| formula | symmetry | system | functional | remark | ²⁷Al nuclear quadrupole coupling constant (NQCC) [MHz] |
|---|---|---|---|---|---|
| wurtzite AlN | P63mc | O on N's site next to Zr on Al's site, charge -1, spin 1/2, about Cs symmetry, nucleus: Al with 4 N at 1.87 to 1.89 Å, 2.95 Å from the atom with the most spin, mean of 2 alike | PBEsol on HSE06 geometries | the sign means little, as η is near 1 | 2.43 |